Simulation summary

When the 2D heterostructure GeBi2Te4/HfNCl is calculated with HSE06 with r2SCAN's spin-orbit shift, the computed energy gap of HfNCl is 3.37 eV. When SrTiO3(100) covered by AlP(100), lattice match 3 is calculated with r2SCAN+rVV10 with HSE06 band edges, the valence band offset ΔE_v (positive if lower in SrTiO3) is 2.28 eV and the conduction band offset ΔE_c (positive if lower in SrTiO3) is 1.21 eV.